{"formula": "InAu3Sb2(110) surface", "sg": "I4/mmm", "case": "8.4 Å slab", "xc": "PBEsol", "surface energy [J/m2]": 0.5}
{"formula": "Zn2CdMgO4", "sg": "I-4", "case": "As incorporated on the O sublattice, 1 out of 16", "xc": "SOGGA", "remark": "doubtful", "net spin moment of the cell [μB]": 0.316, "largest spin moment on one atom [μB]": 0.093}
{"formula": "Ba2Pd3Ga4Sn", "sg": "C222", "case": "Sr substituting for Ba, 1 in 6", "xc": "r2SCAN", "density of states within about 0.4 eV of the Fermi level [states/eV per atom]": 0.483}
{"formula": "Zn2AgBO4(100) surface", "sg": "I-42m", "case": "7.1 Å slab", "xc": "HLE17", "calculated smallest direct gap [eV]": 1.602}
{"formula": "CdV2Br6", "sg": "C2/m", "case": "free-standing 2D crystal, 1 monolayer", "xc": "HSE06+D3", "remark": "not the ground state", "cleavage energy [J/m2]": 0.2}
{"formula": "Mo15Ta", "sg": "Pm-3m", "case": "Pb incorporated on the Mo sublattice (site 2 of 4), 1 out of 30", "xc": "SOGGA", "remark": "doubtful: it includes the strain energy of another functional's geometry", "substitution energy [eV]": 2.1}
{"formula": "Zn8Hf", "sg": "I4/mmm", "xc": "PBEsol", "elastic constant C33 [GPa]": 159.3, "elastic constant C44 [GPa]": 60.61, "Poisson's ratio (Hill average)": 0.359}
{"formula": "Zr2Sb", "sg": "I4/mmm", "case": "neutral Zr monovacancy (5-fold site), 30-atom host supercell", "xc": "LDA", "density of states within about 0.4 eV of the Fermi level [states/eV per atom]": 0.730}
{"formula": "Sn2NiAuBa(100) surface", "sg": "P4/nmm", "case": "7.0 Å slab", "xc": "HSE06", "calculated band gap [eV]": 0.0}
{"formula": "Pb6Se5Te", "sg": "Pmmm", "xc": "WC", "calculated gap between filled and empty levels [eV]": 0.151}
{"formula": "NbSe2", "sg": "P63/mmc", "case": "Na substituting for Nb (site 2 of 2), 1 in 12", "xc": "vdW-DF-C09", "remark": "doubtful: it includes the strain energy of another functional's geometry", "substitution energy [eV]": 2.8}
{"formula": "Al3Pt2Ni2Si5", "sg": "Fmm2", "xc": "HSE06", "calculated band gap [eV]": 0.0}
{"formula": "Nb4TaCN4", "sg": "I4mm", "case": "neutral Nb monovacancy (site 1 of 4), 50-site supercell, all Δμ = 0 relative to the elemental phases", "xc": "HSE06", "remark": "doubtful: it includes the strain energy of another functional's geometry", "defect formation energy [eV]": 1.4}
{"formula": "Ba2IrO4", "sg": "I4/mmm", "case": "Sn substituting for Ir, 1 in 5", "xc": "HSE06", "substitution energy [eV]": -3.7}
{"formula": "GaAuS2", "sg": "Ibam", "xc": "r²SCAN+D3(BJ)", "energy of formation [eV/atom]": -0.6}
{"formula": "Al5AgCo4(110) surface", "sg": "P4/mmm", "case": "6.0 Å slab", "xc": "LDA", "remark": "doubtful: it includes the strain energy of another functional's geometry", "surface energy [J/m2]": 2.3}